Formula	Space group	Case	Method	Remark	Result
cubic yttrium oxide	#206	Zn incorporated on the Y sublattice (ZnY), charge -2, spin 1/2, on the Y site with 6 O at a mean 2.28 Å, about C1 symmetry, nucleus: O with 1 Zn at 2.00 Å and 3 Y at 2.24 to 2.29 Å, 2.0 Å from the atom with the most spin	r2SCAN on HSE06 geometries	this charge is never the stable one	C_Q(¹⁷O) -2.54 MHz; net unpaired spin inside the atomic Voronoi polyhedron 0.051 electrons
AlY	#63	random distribution of aluminum vacancies, 6.2 per 100 lattice sites, or 12% of the Al sites	LDA on PBEsol geometries	even the perfect host changes shape in PBEsol, so it may not keep this structure; many defects may have changed form on relaxing; a cell changed shape, which a film might not allow; not fully relaxed	electronic density of states at the Fermi energy, N(E_F) 1.0 states/(eV atom)
Si(SiH3)2F-SiH3 + ClO⁻ reaction in water (Si–Si bond oxidation, silicon cluster model)	-	3 further explicit waters, etchant at 1 mol/L, an alternative to the lowest path found, multistep oxidation	DLPNO-CCSD(T)/CBS//B3LYP-D4 plus ωB97M-V/SMD solvation	this method missed its lab check; rough, as a constrained structure stands in for a saddle; only the oxidant's O transfer was searched, and its Cl transfer may be much faster	ΔG‡(25 °C, largest rise from reactants or any earlier minimum) 48.5 kJ/mol
palladium	#225	bound vacancy–iodine pair, I next to 12 Pd	DFT (r2SCAN)	run without spin, though r2SCAN would give the crystal moments	d_min(I-Pd) 2.82 Å; I–vacancy distance (vacancy on the nearest ideal Pd site) 0.00 Å
Si(100)-(2×1), with one F on each dimer atom	-	surface F atom (bonded to Si of the adsorbate; level with the adsorbate-free surface's top heavy atom) beside reacted SiH2I2 (split into FH2ISi (with F from the slab, with no bond to the surface) and I (on Si)), coverage 0.85 per nm²	r2SCAN+rVV10	other products may be lower	d(F–Si_ads) 1.61 Å
0.25 ML O(fcc)/Ir(111)-(2×2)	-	O atom (bonded to H and C, and to Ir of the surface; donating an H bond to O) of intact adsorbed tBuOH, coverage 0.98 per nm²	r2SCAN+rVV10	-	internuclear distance of the oxygen-hydrogen bond 0.97 Å; internuclear distance of the oxygen-carbon bond 1.48 Å; O(adsorbate)-Ir(surface) bond distance 2.22 Å; H···O distance as donor D in D–H···O 2.03 Å; vertical distance above the highest heavy atom of the adsorbate-free surface 1.0 Å
gaseous TaF4Cl	-	name: chlorotetrafluorotantalum	binary-encounter-Bethe (BEB) theory on G0W0 levels//ωB97X-D3(BJ)	not checked against measurements	electron-impact total ionization cross section (TICS) at 200 eV 9.96 Å²; electron-impact total ionization cross section (TICS) at 500 eV 6.42 Å²; electron-impact total ionization cross section (TICS) at 1000 eV 4.05 Å²
loss of one O atom from adsorbed CO2 to the Hf/N-terminated HfN(100) surface, leaving CO* and O*	-	-	harmonic transition-state theory on rev-vdW-DF2	this method missed its lab check on barriers	log10 of the forward rate coefficient in s⁻¹ at 200 °C 9.9; log10 of the forward rate coefficient in s⁻¹ at 300 °C 10.6; log10 of the forward rate coefficient in s⁻¹ at 400 °C 11.1; log10 k_b (s⁻¹ per site, unit coverages) at 300 °C 10.1; log10 of the reactive sticking coefficient at 300 °C 0.0
tantalum nitride	#187	vacancy-mediated Ir diffusion, on N's site, paired with a vacancy of N	DFT (r2SCAN)	not checked against measurements; activation energies built on it missed their lab check	activation energy for migration within the (001) plane 4.12 eV; upper limit on the migration energy for diffusion in all three dimensions 4.57 eV; E_saddle,max (solute hops) − E_min (solute–vacancy pair) 4.12 eV
CCCHCHCHCC_ads on rhodium (100)	-	-	rev-vdW-DF2	-	nearest-neighbour C_ads–Rh_surf distance 1.95 Å; d_max(C-C) within the adsorbate 1.46 Å
LaF3(0001)	-	ligand transfer F* + SiI4 → I* + SiFI3, which hands I to a top La atom (originally bonded to 9 F), 1.33 nm² cell	r2SCAN+rVV10	this method missed its lab check on barriers; other bonds change too	activation energy from the adsorbed state 0.53 eV; transition-state energy relative to the separated reactants -0.25 eV; reverse activation energy from the adsorbed products 1.32 eV; overall activation barrier including product desorption (maximum energy increase from any state to a subsequent one) 0.85 eV
first transition state in the aqueous oxidation of the Si-Si bond of SiH2-Si on an edge of a ten-atom cage cut from silicon and capped with H, as on a (100) face (a cluster model of silicon) by peracetic acid with HF	-	3 further explicit waters, etchant at 1 mol/L, its parts already together, multistep oxidation; at this point: Si-O forms	ωB97M-V/SMD//B3LYP-D4	-	bond order (Wiberg) of the Si–Si linkage to the departing fragment 0.97; central Si atomic charge (IAO) 0.36 e; leaving-silicon IAO charge 0.03 e; Wiberg bond index of the forming Si–O bond 0.13
baddeleyite (zirconia)	-	vanadium incorporated on the Zr sublattice, charge 0, spin 1/2, about C1 symmetry, nucleus: O with 1 V at 1.76 Å and 2 Zr at 2.27 to 2.28 Å, 1.76 Å from the atom with the most spin	hybrid DFT (HSE06)	-	isotropic ¹⁷O hyperfine constant A_iso 8.53 MHz; ¹⁷O anisotropic hfi parameter (A∥ − a)/2 3.46 MHz; C_Q(¹⁷O) -1.82 MHz; η_EFG 0.54; net unpaired spin inside the atomic Voronoi polyhedron -0.046 electrons; local s-channel spin population (PAW-sphere projection) -0.002 electrons
Sn on Ga's site with added H near the interface of amorphous Al2O3 on β-Ga2O3(-201)	-	0.5 Å into the β-Ga2O3 from interface 1	hybrid DFT (HSE06)	one site in one model; includes a wider rearrangement of the stack; not checked against measurements	dissociation energy for release of a free H atom, defect charge q = 0 in both initial and final states 3.37 eV; binding energy (positive if bound) relative to a free H atom (Fermi level at the CBM of β-Ga2O3) 2.98 eV
antiparallel bilayer of CdI2-type ZnBr2 on GaSe midway between AbbA BaC and AbbA CbA stacking	-	sites lettered from the bottom, anions in capitals, strained to a common lattice	DFT-LDA	not checked against measurements	energy with respect to the AbbA BaC stacking configuration 11.81 meV per unit cell; vertical separation between the closest atomic planes of neighboring layers 3.259 Å; change in electrostatic potential from the bottom vacuum to the top vacuum 83.0 mV
layer of (100)-oriented o-Hf0.5Zr0.5O2 with an amorphous SiO2 underlayer	-	Hf atom (bonded to 6 O at 1.96 to 2.82 Å and 1 H at 1.98 Å; bonded to the added H; 1.3 Å into the orthorhombic Hf0.5Zr0.5O2 from the interface) at an O vacancy with added H (charge +1; 0.4 Å into the orthorhombic Hf0.5Zr0.5O2 from the interface) in a stack	PBEsol ΔSCF on HSE06 geometries	atoms' shifts narrowly missed their lab check; one small model of the interface; the alloy is an ordered stand-in; includes a wider rearrangement of the stack; the frozen core made Hf's shifts 21% too large in test molecules	Hf 4f BE shift vs. the same atom without the defect 0.05 eV; initial-state contribution to the Hf 4f core-level shift relative to the same atom without the defect 0.16 eV; final-state relaxation contribution to the Hf 4f BE shift vs. the same atom with no defect -0.11 eV
pseudomorphic Al0.25Ga0.75N layer on a GaN(0001) substrate	-	Ga atom (bonded to 1 H at 1.84 Å and 4 N at 1.98 to 2.04 Å; bonded to the added H; 4.2 Å into the Al0.25Ga0.75N from the interface at the Ga face (0001) of GaN) at interstitial H (charge -1; 4.8 Å into the Al0.25Ga0.75N from the interface at the Ga face (0001) of GaN) in a stack	HSE06 ΔSCF	atoms' shifts narrowly missed their lab check; one small model of the interface; the alloy is an ordered stand-in	Ga 2p BE shift vs. the same atom without the defect -0.70 eV
SiH3 adsorbed on Si-terminated MnP-type RhSi(011) (axes b < a < c) precovered with 8.8 Cl per nm²	-	1.58 nm² cell	rev-vdW-DF2	-	q_Bader(ads) 0.46 e; ΔΦ (after minus before adsorption) -0.11 eV; highest adsorbate normal-mode frequency (harmonic approximation) 2204 1/cm
O-doped GaAlAs2 (P-4m2, 3.12% of As sites substituted, 6.8×10²⁰ cm⁻³)	-	ordered alloy, periodic array of neutral dopants, at the undoped r2SCAN lattice, a competing form, site symmetry mm2	DFT (r2SCAN)	not checked against measurements	energy relative to the preferred form with site symmetry m 0.03 eV; mean radius R_1 of the first coordination shell of O 2.409 Å; shortest O nearest-neighbor distance 1.750 Å; longest first-neighbour distance around the oxygen atom 3.067 Å; displacement Δr of O relative to the host lattice site 0.79 Å; magnetic moment per dopant atom 0.93 Bohr magnetons
Cl on O's site in amorphous In-Ga-Zn oxide (In:Ga:Zn = 2:1:2)	-	mean over sites	DD-PBE0	a learned potential made the glass; not checked against measurements; some of the neutral vacancies are shallow in r2SCAN, and may ionise in a larger cell	Fermi level, counted upwards from the conduction band minimum, at which the ion takes two electrons and parts into a neutral O vacancy and a distant ion (charge +1) 0.19 eV
B1 magnesium oxide	-	Ti-H pair (Ti_Mg–H_i), charge -1, spin 1, about C3v symmetry, nucleus: Mg with 1 H at 1.79 Å and 6 O at 2.12 to 2.24 Å, 2.84 Å from the atom with the most spin, mean of 3 alike	r2SCAN on HSE06 geometries	-	²⁵Mg nuclear quadrupole coupling constant -5.83 MHz; net unpaired spin inside the atomic Voronoi polyhedron 0.011 electrons
reaction AlH(Me-amd)* → AlH* + Me-amd* on Al/Cu-terminated θ-CuAl2(101)	-	Me-amd: N,N'-dimethylacetamidinate	harmonic transition-state theory on r2SCAN+rVV10//rev-vdW-DF2	the same calculation in rev-vdW-DF2 missed its lab check on barriers	log10 of the forward rate coefficient in s⁻¹ at 200 °C 2.5; log10 of the forward rate coefficient in s⁻¹ at 300 °C 4.0; log10 of the forward rate coefficient in s⁻¹ at 400 °C 5.1; log10 k_b (s⁻¹ per site, unit coverages) at 300 °C 7.9
copper	#225	atomic Br adsorbate on the (111)-oriented surface, unreconstructed, with the B step (close-packed, with a triangular microfacet), on the vicinal (332) surface with terraces 11.7 Å wide, one Br per 7.6 Å of step, with Br at the step, in an fcc hollow, bonded to 2 Cu of the step's edge and 1 Cu of the terrace	DFT (PBEsol)	converged only to about 0.04 eV	work function change relative to the clean surface 0.11 eV
ruthenium	#194	interstitial H paired with interstitial N, 96-site supercell, 4.26 Å apart, sharing no host neighbours, H beside 6 Ru, N beside 6 Ru	DFT (r2SCAN)	-	V_rel(pair) − ΣV_rel(isolated defects) -0.1 Å³; largest shift in position of any host atom 0.12 Å; Bader charge on H -0.20 e; d_min(H-Ru) 1.92 Å; Bader charge on N -1.09 e; d_min(N-Ru) 2.01 Å
oxidation of the Si-H bond of SiH(SiH3)2-H by H2O2 in HF-containing aqueous solution, SiH(SiH3)2-H modelling Si	-	3 further explicit waters, etchant at 1 mol/L, its parts already together, one-step oxidation	ωB97M-V/SMD//B3LYP-D4	this method missed its lab check	Gibbs energy barrier at 25 °C measured from the free reactants (Si-H and O-O bond scission, Si-O and H-O bond formation, transfer of 4 H) 145.7 kJ/mol
HZO	#7	Fe incorporated on the Hf sublattice (FeHf), polar orthorhombic phase, Hf and Zr in alternate (001) planes, charge +1, spin 5/2, about C1 symmetry, nucleus: O with 1 Fe at 1.88 Å, 1 Hf at 2.11 Å and 1 Zr at 2.23 Å, 1.88 Å from the atom with the most spin	hybrid DFT (HSE06)	a lower, rearranged state exists	isotropic ¹⁷O hyperfine constant A_iso -4.96 MHz; ¹⁷O anisotropic hfi parameter (A∥ − a)/2 -4.22 MHz; C_Q(¹⁷O) -5.31 MHz; η_EFG 0.13; net unpaired spin inside the atomic Voronoi polyhedron 0.053 electrons; local s-channel spin population (PAW-sphere projection) 0.003 electrons
bare, unpassivated (101) surface of the anatase polymorph of TiO2	-	C atom (bonded to 3 F and C) of intact adsorbed CF3COOH, coverage 0.86 per nm²	PBEsol ΔSCF on r2SCAN+rVV10 geometries	its lab check passed, but had no case like this	C 1s BE (vs. E_vac of the adsorbate-free surface, one-point calibration to experiment) 297.78 eV
amorphous Ga-Zn mixed oxide with a molar Ga-to-Zn ratio of 1:5	-	O atom (bonded to 4 Zn; 3.01 Å from the defect) at interstitial H (charge -1; as a hydroxyl; nearest metals Zn at 2.2 Å, Zn at 2.3 Å, Zn at 2.3 Å, Zn at 2.4 Å and Zn at 2.5 Å)	LAK on r2SCAN geometries	such values missed their lab check; a learned potential made the glass; it may ionize in a larger cell; metals trap two of the electrons, and in HSE06 such forms are almost never as stable as charge +1	¹⁷O quadrupole coupling C_Q (eQV_zz/h) 1.50 MHz
hydroxylated m-HfO2(001) (7.6 bridging OH nm⁻²)	-	reaction O-H* + (O)2Zr(NMe2)2* → (O)3Zr(NMe2)* + HNMe2 (later ligand exchange; following O-H* + Zr(NMe2)4 → O-Zr(NMe2)3* + HNMe2 and then O-H* + O-Zr(NMe2)3* → (O)2Zr(NMe2)2* + HNMe2; the grafted Zr is bonded to three O of the surface), 1.06 nm² cell	r2SCAN+rVV10	may be largely strain	energy of the slab's highest occupied state with respect to vacuum after reaction and desorption of any gaseous byproduct -5.22 eV; vacuum-referenced LUMO level of the slab after the step and desorption of any gaseous product -2.29 eV; net change over the step in the simulation cell's out-of-plane dipole (positive outwards, initial surface to final surface, any gas-phase product removed) -0.41 e Å
aqueous ScF2(H2O)-NHSc(OH)2(H2O) + HF + H3O⁺ reaction (Sc–N cleavage, ScN cluster model)	-	3 further explicit waters, etchant at 1 mol/L, its parts already together, a path on which the metal first binds the new group	B3LYP-D4/C-PCM	this method missed its lab check; the metal has fewer neighbors than in many solids, so may react far more easily than its film; the metal may hold too few waters; ωB97M-V's barriers on metals are below measured ones; forms with a further bridge, which can be much lower, were left out	Gibbs free energy rise ΔG (25 °C, between the two barrier-defining points of ωB97M-V) 51.6 kJ/mol
the reaction Ti(CH3)Cl3* → TiCl3* + CH3* on Al-terminated γ-TiAl(110) precovered with 6.6 C2H5 per nm²	-	1.37 nm² cell	harmonic transition-state theory on optB88-vdW//rev-vdW-DF2	the same calculation in rev-vdW-DF2 missed its lab check on clean surfaces' barriers; the surface itself rearranges; an adsorbed state may be short-lived; the barrier may be far too high, as the path may not begin at the reactant's lowest pose; the layer rearranges into a higher form than its reference, and a lower one may exist; may include a further rebuilding of the surface; may be too fast, as any rise to the separated fragments isn't counted	log10 of the forward rate coefficient in s⁻¹ at 200 °C -25.1; log10 of the forward rate coefficient in s⁻¹ at 300 °C -19.1; log10 of the forward rate coefficient in s⁻¹ at 400 °C -14.9
amorphous In-Zn mixed oxide with a molar In-to-Zn ratio of 1:3	-	Zn atom (bonded to 4 O; 3.99 Å from the defect) (the lower in coupling of 2 such) at an O vacancy with one H 3.0 Å away (charge -1; as H on metal; the missing O was bonded to 1 In and 3 Zn; the metals nearest to the vacant site are Zn at 1.4 Å, Zn at 1.5 Å, In at 2.1 Å, Zn at 2.5 Å and Zn at 3.2 Å)	HSE06 on r2SCAN geometries	such values missed their lab check; a learned potential made the glass; it may ionize in a larger cell; metals trap two of the electrons, and in HSE06 such forms are almost never as stable as charge +1	⁶⁷Zn NMR quadrupolar coupling parameter C_Q -13.3 MHz